crystal, symmetry, observed, functional, remark, magnetic moment per atom [μ_B/atom]
Ra₂IrO₅, "Pnma, orthorhombic", -, r2SCAN meta-GGA, -, 0.0
CeIrPt₂B, "P4mm, tetragonal", -, r2SCAN meta-GGA, -, 0.0
Sr2Ti2As2OF2, I4/mmm, -, r2SCAN meta-GGA, -, 0.0
SrCa₃Ni, "P1̄, triclinic", -, r2SCAN meta-GGA, the magnetic order is undecided, 0.0
CuInSeS, I212121, -, r2SCAN meta-GGA, -, 0.0
CaAl2Ge2, P-3m1, -, r2SCAN meta-GGA, -, 0.0
ZrVAs, "I4/mmm, tetragonal", -, r2SCAN meta-GGA, -, 0.0
Mg6SiO8, Fm-3m, -, DFT (PBEsol), -, 0.0
La₂OSe₂, "P2₁/c, monoclinic", -, r²SCAN+rVV10, -, 0.0
NbNi₅Cu₂, "I4/mmm, tetragonal", -, r2SCAN meta-GGA, -, 0.0
InGeS₃, "R3̄, rhombohedral", -, r²SCAN+rVV10, -, 0.0
Sc₃Te₄, "I4/mmm, tetragonal", -, r2SCAN meta-GGA, -, 0.0
CaNb₂O₄, "Pbcm, orthorhombic", -, r2SCAN meta-GGA, -, 0.0
Sc₂TiPt₃, "P4/mmm, tetragonal", -, r2SCAN meta-GGA, -, 0.0
Sc₅Sb₄S, "I4/mmm, tetragonal", -, r2SCAN meta-GGA, -, 0.0
Ca₅Ge₂N₆, "C2/c, monoclinic", -, r2SCAN meta-GGA, -, 0.0
Ba₂Pd, "Pnma, orthorhombic", -, r²SCAN+rVV10, -, 0.0
GdZnSn, "P6₃/mmc, hexagonal", -, r2SCAN meta-GGA, -, 0.0
CuHg₂BS₄, "I4̄, tetragonal", -, r²SCAN+D4, -, 0.0
La7Pb3O2, Cmmm, -, r²SCAN+rVV10, -, 0.0
CsBeF₃, "Pnma, orthorhombic", -, r²SCAN+rVV10, -, 0.0
Cs₂NiO₂, "I4/mmm, tetragonal", -, r²SCAN+U, -, 0.0
LiSrSb₂, "P4/nmm, tetragonal", -, r²SCAN+rVV10, -, 0.0
K₂Mg₅Sn₃, "I4/mmm, tetragonal", -, r2SCAN meta-GGA, -, 0.0
Mn₅Ge₃, "P6₃/mcm, hexagonal", "saturation moment per atom 1.56 μB (D8_8, 0 K)", r²SCAN+rVV10, -, 1.9
Pb₃TiO₅, "Pmm2, orthorhombic", -, r²SCAN+rVV10, -, 0.0
Sr₅Ti₂N₆, "C2/c, monoclinic", -, r²SCAN+rVV10, -, 0.0
Rb₂KCrCl₆, "Fm3̄m, cubic", -, HSE06 hybrid DFT, the magnetic order is undecided, 0.0
defect chalcopyrite HgGa2Te4, I-4, -, r²SCAN+rVV10, -, 0.0
scheelite-type terbium chromate(V), -, -, r²SCAN+U, 4f moments left out; the magnetic order is undecided, 0.0
Ca₅P₈, "C2/m, monoclinic", -, r2SCAN meta-GGA, -, 0.0
Li₃Zn₂Sn₄, "P6₃/mmc, hexagonal", -, r²SCAN+rVV10, -, 0.0